When sulvanite Cu3VS4 (P-43m) is calculated with RPBE, the top Γ-point phonon frequency ν_max with the long-range dipole-dipole (LO-TO) correction is 436 cm-1. When CdO (Fm-3m) is calculated with PBE, the frequency of the q = 0 transverse optical mode is 228 cm-1. As measured, it has a zone-centre TO phonon of 32.5 meV. When fluorapatite (Ca5P3O12F) is calculated with LDA, the formation energy from the elements is -3.4 eV/atom. Experimentally, it has a formation enthalpy of -3287.4 kcal/mol for Ca10F2(PO4)6 (fluorapatite). When Sn2Mn (I4/mcm) is calculated with r2SCAN+D3, the a is 6.681 Å and the cell length c is 5.527 Å. Measurements on it find a = 6.659, c = 5.447 Å (C16).